DFT results

Compound & Space group & Method & Intensity reflection coefficient at 450 nm [%] & Intensity reflection coefficient at 550 nm [%] & Intensity reflection coefficient at 633 nm [%] & Intensity reflection coefficient at 650 nm [%] \\
\hline
NdNiGa4 & Cmcm & r²SCAN & 59 & 59 & 61 & 61 \\